Relaxed structures from a DFT study of C on As's site at the As core of the 30° Shockley partial in BAs (F-43m)

They can include metastable forms and reference structures, such as a clean host or a free molecule. Learned potentials proposed many of the starting structures, and made any amorphous part.

The defect in the dipole's cell (As287B288C, charge -1), relaxed in r2SCAN:
576
Lattice="18.0959 -16.6167 0.8433 17.1672 16.6167 -0.6945 0 0 13.5337" pbc="T T T"
As 10.553 7.948 -0.266
B 12.529 8.635 -0.168
B 24.282 8.685 -0.212
B 14.561 3.089 -0.056
As 14.519 5.166 -0.113
As 20.402 5.186 -0.093
B 16.477 5.859 -0.091
B 22.343 5.893 -0.138
As 16.462 7.933 -0.104
As 22.334 7.962 -0.147
B 18.418 8.622 -0.1
As 12.547 10.72 -0.147
As 18.427 10.693 -0.076
B 14.525 11.399 -0.085
B 20.378 11.378 -0.096
As 18.506 2.414 -0.019
B 20.443 3.115 -0.046
As 20.411 13.448 -0.039
As 14.576 13.475 -0.017
B 16.554 14.166 0.008
As 16.654 -0.354 0.088
B 12.762 0.29 0.079
B 18.586 0.341 0.067
B 22.651 -2.406 0.223
As 10.857 -0.458 0.155
B 10.621 -2.619 0.285
As 24.71 -5.853 0.38
B 9.049 -4.947 0.406
C 9.045 -3.268 0.394
As 26.688 -3.015 0.422
As 7.133 -5.869 0.498
B 26.683 -5.129 0.472
B 5.182 -2.494 0.606
As 5.236 -0.392 0.743
B 28.71 -2.371 0.775
B 3.355 0.344 0.827
As 34.779 -0.356 0.971
B 32.862 0.354 1.018
As 3.554 2.426 1.007
B 5.562 3.094 1.083
As 28.855 -0.291 1.155
As 5.599 5.178 1.158
B 29.113 3.194 1.295
As 29.135 5.245 1.321
B 7.582 5.851 1.32
B 25.251 5.927 1.441
As 25.241 7.978 1.446
B 9.567 8.661 1.391
As 9.647 2.353 1.5
As 27.18 2.528 1.486
As 11.563 5.164 1.495
As 23.323 5.203 1.54
As 13.516 7.942 1.54
As 21.433 2.424 1.645
B 11.601 3.084 1.565
B 23.358 3.134 1.582
As 17.467 5.172 1.61
B 13.526 5.863 1.558
B 19.415 5.865 1.599
As 19.398 7.932 1.587
B 15.482 8.629 1.583
B 21.344 8.625 1.556
As 15.496 10.705 1.609
As 21.347 10.685 1.575
B 17.46 11.392 1.626
As 8.124 -0.626 1.709
B 21.528 0.351 1.728
As 15.566 2.405 1.661
B 17.512 3.101 1.659
As 17.505 13.466 1.689
B 19.465 14.157 1.676
B 17.754 -13.474 1.844
B 8.23 -2.696 1.805
As 13.729 -0.371 1.8
As 19.595 -0.348 1.761
As 25.397 -0.291 1.752
B 9.9 0.305 1.805
B 15.663 0.334 1.769
As 15.794 -14.171 1.854
As 17.798 -11.402 1.906
B 19.762 -10.715 1.924
As 19.778 -8.639 1.95
B 15.862 -7.943 1.945
As 15.844 -5.875 1.933
B 17.791 -5.185 1.922
As 11.838 -3.154 1.923
As 17.741 -3.114 1.872
B 13.783 -2.439 1.866
B 19.689 -2.42 1.869
B 13.913 -10.693 1.958
As 13.915 -8.631 1.976
B 21.744 -7.951 1.992
As 9.99 -5.857 2.047
As 21.736 -5.872 1.974
B 11.937 -5.208 2
B 23.699 -5.172 2.036
As 23.665 -3.091 1.965
B 25.619 -2.355 2.021
As 25.695 -8.663 2.14
B 10.008 -7.928 2.057
As 27.678 -5.854 2.208
B 6.118 -5.254 2.203
As 6.204 -3.213 2.203
B 27.167 0.575 2.173
B 29.665 -5.192 2.377
B 6.373 0.275 2.402
As 29.708 -3.11 2.451
B 31.714 -2.438 2.527
As 2.391 -0.366 2.501
B 0.473 0.348 2.55
As 31.907 -0.352 2.695
B 30.029 0.354 2.775
As 6.569 2.359 2.764
As 30.081 2.459 2.926
B 28.162 5.944 3.029
B 8.581 3.023 3.093
B 26.207 3.295 3.138
As 8.579 5.133 3.058
As 26.205 5.3 3.13
As 10.554 7.95 3.118
B 10.554 5.851 3.151
B 22.342 5.878 3.244
As 22.323 7.94 3.234
B 12.528 8.637 3.217
B 24.267 8.634 3.17
As 12.545 10.724 3.24
As 12.616 2.396 3.306
As 24.324 2.463 3.278
B 14.568 3.1 3.329
B 20.447 3.108 3.335
As 14.523 5.173 3.271
As 20.402 5.178 3.289
B 16.48 5.864 3.292
As 16.466 7.937 3.279
B 18.423 8.626 3.282
As 18.433 10.698 3.305
B 14.522 11.4 3.303
B 20.389 11.384 3.283
As 20.446 13.455 3.325
B 18.606 0.341 3.445
B 24.359 0.372 3.39
As 18.51 2.412 3.362
As 14.569 13.477 3.375
B 16.546 14.167 3.398
As 18.707 -14.178 3.524
B 20.684 -13.482 3.549
B 16.74 -2.425 3.545
As 16.671 -0.354 3.465
As 22.474 -0.334 3.459
B 12.733 0.327 3.482
B 14.85 -13.461 3.573
As 14.879 -11.393 3.628
As 20.735 -11.408 3.617
B 16.83 -10.705 3.609
As 16.84 -8.635 3.632
B 18.795 -7.947 3.637
As 18.78 -5.874 3.623
B 14.861 -5.189 3.625
B 20.735 -5.185 3.645
As 14.796 -3.122 3.567
As 20.689 -3.112 3.587
B 10.924 -2.47 3.645
B 22.637 -2.405 3.61
As 10.804 -0.402 3.553
B 22.713 -10.729 3.678
As 10.993 -8.62 3.731
As 22.733 -8.643 3.7
B 12.941 -7.944 3.68
As 12.924 -5.887 3.67
As 9.017 -3.177 3.712
B 24.707 -7.953 3.797
As 24.712 -5.854 3.762
B 9.036 -5.233 3.787
As 26.702 -3.029 3.799
As 7.094 -5.927 3.875
B 26.689 -5.136 3.852
B 5.252 -2.487 3.961
B 27.229 0.571 3.997
B 28.738 -2.388 4.137
As 5.357 -0.401 4.093
B 3.426 0.334 4.179
As 34.755 -0.355 4.381
As 28.988 -0.313 4.416
B 32.832 0.353 4.431
As 3.567 2.422 4.38
B 5.567 3.094 4.45
As 5.603 5.18 4.533
B 29.132 3.204 4.643
As 27.212 2.521 4.716
As 29.141 5.251 4.692
B 7.584 5.852 4.701
B 9.566 8.662 4.775
As 9.623 2.351 4.889
As 11.558 5.163 4.881
As 23.318 5.199 4.933
B 13.526 5.861 4.942
B 25.249 5.921 4.855
As 13.517 7.941 4.923
As 25.239 7.968 4.852
B 21.343 8.62 4.939
As 25.523 -0.276 5.012
As 15.575 2.411 5.042
As 21.427 2.422 5.038
B 11.595 3.08 4.951
B 17.518 3.104 5.041
B 23.352 3.133 4.974
As 17.47 5.174 4.992
B 19.416 5.865 4.981
As 19.397 7.932 4.97
B 15.484 8.628 4.966
As 15.5 10.704 4.99
As 21.344 10.681 4.959
B 17.466 11.391 5.007
B 19.485 14.159 5.05
B 15.682 0.339 5.14
B 21.508 0.35 5.137
As 17.518 13.465 5.064
As 15.787 -14.171 5.245
B 17.749 -13.474 5.234
As 13.759 -0.363 5.167
As 19.583 -0.349 5.163
B 9.799 0.297 5.246
As 17.796 -11.401 5.292
B 13.917 -10.691 5.337
B 19.76 -10.712 5.309
As 19.778 -8.636 5.333
B 15.863 -7.941 5.329
As 15.845 -5.874 5.317
B 17.791 -5.185 5.307
As 11.91 -3.145 5.325
As 17.737 -3.115 5.255
As 23.677 -3.08 5.343
B 13.833 -2.435 5.264
B 19.683 -2.421 5.254
As 13.917 -8.631 5.358
B 21.744 -7.948 5.375
As 10.015 -5.926 5.447
As 21.739 -5.867 5.357
B 11.946 -5.211 5.37
B 23.705 -5.165 5.417
B 25.643 -2.342 5.385
As 25.695 -8.663 5.523
B 10.022 -7.972 5.45
B 8.051 -2.565 5.513
As 27.675 -5.851 5.595
B 6.12 -5.261 5.597
As 6.128 -3.212 5.642
B 29.659 -5.185 5.766
As 29.696 -3.099 5.847
B 6.24 0.33 5.849
B 31.696 -2.431 5.92
As 8.039 -0.566 5.907
As 2.425 -0.364 5.861
B 0.506 0.348 5.914
As 31.809 -0.338 6.11
B 29.858 0.39 6.198
As 6.533 2.392 6.162
As 30.03 2.475 6.317
As 8.575 5.138 6.444
B 28.172 5.918 6.417
B 8.57 3.031 6.482
B 26.267 3.122 6.511
As 26.24 5.206 6.508
B 10.553 5.852 6.536
As 10.554 7.95 6.501
B 22.336 5.878 6.629
As 22.319 7.939 6.62
B 12.53 8.636 6.599
B 24.259 8.641 6.555
As 12.548 10.721 6.62
B 24.509 0.383 6.739
As 12.627 2.4 6.686
As 18.506 2.413 6.748
As 24.346 2.444 6.654
B 14.576 3.104 6.711
B 20.441 3.11 6.721
As 14.526 5.177 6.654
As 20.397 5.179 6.674
B 16.483 5.865 6.676
As 16.466 7.938 6.663
B 18.422 8.625 6.667
As 18.431 10.696 6.691
B 14.527 11.4 6.682
B 20.384 11.382 6.671
As 20.417 13.453 6.727
As 22.554 -0.336 6.82
B 12.797 0.331 6.845
B 18.587 0.34 6.834
As 14.582 13.475 6.751
B 16.563 14.167 6.776
As 18.717 -14.178 6.903
B 20.692 -13.483 6.926
B 16.75 -2.425 6.937
As 10.904 -0.389 6.921
As 16.657 -0.354 6.855
B 14.827 -13.467 6.962
As 14.87 -11.396 7.014
As 20.738 -11.408 6.996
B 16.825 -10.708 6.994
As 16.838 -8.635 7.016
B 18.794 -7.946 7.021
As 18.782 -5.873 7.007
B 14.861 -5.19 7.01
B 20.739 -5.183 7.028
As 14.815 -3.121 6.965
As 20.693 -3.108 6.969
B 10.94 -2.474 7.024
B 22.649 -2.406 6.99
B 22.715 -10.731 7.059
As 10.995 -8.644 7.128
As 22.734 -8.644 7.082
B 12.94 -7.951 7.064
As 12.922 -5.888 7.056
As 24.709 -5.853 7.146
B 24.707 -7.952 7.18
B 9.055 -5.298 7.167
B 26.683 -5.129 7.238
As 9.055 -3.278 7.161
As 26.687 -3.015 7.189
As 7.093 -5.933 7.265
B 5.191 -2.477 7.375
B 28.71 -2.37 7.541
As 5.236 -0.375 7.509
B 3.352 0.348 7.594
As 34.782 -0.355 7.739
B 32.864 0.354 7.785
As 3.551 2.432 7.774
B 5.555 3.109 7.849
As 28.855 -0.29 7.922
As 5.597 5.188 7.924
B 29.112 3.195 8.065
As 29.134 5.247 8.094
B 7.582 5.854 8.087
B 25.251 5.918 8.211
As 25.239 7.966 8.219
B 9.567 8.662 8.158
As 9.648 2.361 8.268
As 27.179 2.529 8.255
B 11.607 3.089 8.333
As 11.564 5.168 8.263
As 23.321 5.197 8.308
B 13.529 5.866 8.326
As 13.518 7.945 8.308
B 21.345 8.622 8.325
As 21.348 10.684 8.344
As 15.571 2.41 8.43
As 21.432 2.422 8.413
B 17.516 3.103 8.427
B 23.357 3.131 8.35
As 17.469 5.174 8.378
B 19.416 5.865 8.367
As 19.398 7.933 8.355
B 15.484 8.63 8.351
As 15.498 10.707 8.376
B 17.464 11.393 8.394
As 8.098 -0.57 8.519
As 19.595 -0.349 8.529
As 25.396 -0.291 8.52
B 15.671 0.339 8.539
B 21.528 0.35 8.496
As 17.516 13.467 8.459
B 19.482 14.159 8.454
As 15.794 -14.171 8.621
B 17.754 -13.474 8.611
As 17.74 -3.115 8.644
B 19.688 -2.421 8.639
As 13.742 -0.365 8.573
B 9.906 0.309 8.581
As 17.798 -11.402 8.673
B 13.913 -10.694 8.726
B 19.762 -10.714 8.691
As 13.915 -8.633 8.745
As 19.778 -8.638 8.716
B 15.862 -7.943 8.713
As 15.846 -5.875 8.702
As 21.735 -5.872 8.741
B 17.792 -5.185 8.69
As 11.907 -3.145 8.722
As 23.664 -3.091 8.732
B 13.83 -2.436 8.654
B 10.022 -7.971 8.845
B 21.743 -7.952 8.759
B 11.944 -5.211 8.757
B 23.698 -5.172 8.803
B 25.618 -2.355 8.788
As 25.695 -8.661 8.906
As 10.012 -5.924 8.854
B 8.08 -2.571 8.879
B 27.166 0.575 8.941
As 27.679 -5.853 8.975
B 6.125 -5.254 8.983
As 6.144 -3.203 9.024
B 29.666 -5.191 9.143
As 29.709 -3.11 9.217
B 6.354 0.314 9.18
B 31.716 -2.438 9.293
As 2.396 -0.363 9.272
B 0.475 0.347 9.318
As 31.907 -0.352 9.462
B 30.03 0.354 9.542
As 6.558 2.381 9.534
As 30.081 2.459 9.695
As 8.578 5.135 9.825
B 28.162 5.944 9.811
B 8.578 3.025 9.863
B 26.207 3.295 9.907
As 26.205 5.301 9.902
B 10.554 5.851 9.919
As 10.554 7.951 9.885
B 24.267 8.634 9.94
As 24.324 2.463 10.046
As 14.522 5.173 10.039
B 22.342 5.877 10.012
As 16.466 7.937 10.047
As 22.323 7.939 10.004
B 12.528 8.638 9.985
As 12.545 10.724 10.007
As 12.614 2.395 10.075
As 18.51 2.412 10.131
B 14.568 3.099 10.097
B 20.447 3.108 10.103
As 20.402 5.178 10.058
B 16.48 5.864 10.06
B 18.423 8.626 10.051
As 18.434 10.699 10.073
B 14.522 11.4 10.07
B 20.39 11.385 10.056
As 14.57 13.477 10.14
As 20.453 13.456 10.121
As 16.672 -0.354 10.237
As 22.474 -0.335 10.226
B 18.607 0.34 10.214
B 24.359 0.372 10.158
B 16.547 14.167 10.165
As 18.707 -14.178 10.292
B 14.85 -13.461 10.341
B 20.684 -13.481 10.318
B 16.743 -2.425 10.326
As 10.802 -0.406 10.331
B 12.732 0.325 10.252
As 14.879 -11.393 10.396
As 20.735 -11.407 10.384
B 16.831 -10.706 10.376
B 22.712 -10.728 10.448
As 16.84 -8.635 10.4
B 12.941 -7.944 10.448
B 18.795 -7.947 10.404
As 12.925 -5.886 10.44
As 18.78 -5.875 10.392
B 14.862 -5.19 10.393
B 20.736 -5.186 10.413
As 14.799 -3.123 10.359
As 20.689 -3.113 10.356
B 10.922 -2.475 10.415
B 22.637 -2.405 10.378
As 10.993 -8.62 10.526
As 22.733 -8.642 10.468
As 24.712 -5.854 10.529
B 24.707 -7.952 10.564
B 9.035 -5.233 10.558
B 26.689 -5.136 10.619
As 9.018 -3.177 10.626
As 26.702 -3.029 10.565
As 7.094 -5.927 10.655
B 5.263 -2.485 10.782
B 27.229 0.57 10.765
B 28.738 -2.388 10.903
As 5.36 -0.399 10.873
B 3.428 0.334 10.951
As 34.755 -0.356 11.148
As 3.567 2.422 11.15
As 28.988 -0.314 11.182
B 32.832 0.353 11.198
B 5.566 3.095 11.226
As 5.602 5.179 11.305
B 29.132 3.202 11.413
As 27.212 2.52 11.484
As 29.142 5.249 11.465
B 7.584 5.851 11.47
B 9.566 8.662 11.543
As 11.555 5.157 11.648
B 25.25 5.93 11.625
As 25.241 7.981 11.626
As 9.615 2.341 11.656
B 11.586 3.072 11.717
B 23.352 3.136 11.742
As 23.32 5.205 11.701
B 13.522 5.858 11.71
B 19.415 5.864 11.749
As 13.515 7.939 11.691
As 19.397 7.931 11.738
B 15.482 8.626 11.733
B 21.342 8.622 11.708
As 21.343 10.68 11.73
As 25.524 -0.276 11.779
As 15.57 2.405 11.81
As 21.429 2.425 11.806
B 17.515 3.101 11.809
As 17.468 5.172 11.76
As 15.498 10.702 11.757
B 17.463 11.39 11.775
As 17.512 13.464 11.833
B 19.475 14.157 11.825
As 13.748 -0.372 11.94
As 19.584 -0.349 11.931
B 15.675 0.334 11.909
B 21.509 0.351 11.905
As 15.787 -14.171 12.012
B 17.749 -13.474 12.001
As 17.74 -3.115 12.027
B 19.686 -2.421 12.024
B 9.784 0.285 12.022
As 17.796 -11.402 12.059
B 13.916 -10.689 12.105
B 19.761 -10.712 12.077
As 13.917 -8.629 12.128
As 19.779 -8.636 12.101
B 15.863 -7.942 12.097
B 21.745 -7.949 12.144
As 15.844 -5.875 12.087
As 21.739 -5.867 12.124
B 11.939 -5.208 12.129
B 17.79 -5.185 12.075
As 11.844 -3.153 12.134
As 23.678 -3.08 12.11
B 13.792 -2.44 12.052
B 10.009 -7.927 12.24
B 23.706 -5.165 12.184
B 25.644 -2.342 12.152
As 25.695 -8.663 12.29
As 9.994 -5.858 12.255
As 27.675 -5.852 12.362
B 6.111 -5.261 12.377
B 29.659 -5.186 12.533
As 6.184 -3.222 12.458
As 29.696 -3.099 12.613
B 8.198 -2.697 12.598
As 2.423 -0.366 12.631
B 6.257 0.299 12.623
B 31.695 -2.431 12.685
As 8.057 -0.62 12.713
B 0.505 0.348 12.682
As 31.809 -0.339 12.877
As 6.541 2.372 12.929
B 29.858 0.388 12.965
As 30.031 2.471 13.084
As 8.574 5.133 13.211
B 28.17 5.926 13.185
B 8.57 3.026 13.25
B 26.268 3.124 13.278
As 26.241 5.209 13.275
B 10.551 5.849 13.303
As 24.347 2.446 13.421
B 24.51 0.385 13.506
As 12.607 2.374 13.453
As 22.556 -0.335 13.587
As 18.717 -14.178 13.671
B 14.827 -13.468 13.728
B 20.693 -13.484 13.695
As 14.801 -3.121 13.732
As 20.696 -3.108 13.736
B 16.742 -2.425 13.704
As 14.871 -11.396 13.78
As 20.739 -11.41 13.765
B 16.826 -10.708 13.761
B 22.716 -10.733 13.829
As 16.839 -8.636 13.784
B 12.937 -7.945 13.831
B 18.795 -7.947 13.788
As 12.914 -5.883 13.823
As 18.782 -5.873 13.774
B 14.855 -5.189 13.777
B 20.739 -5.182 13.795
As 10.99 -8.63 13.895
As 22.735 -8.645 13.851
B 24.707 -7.953 13.947
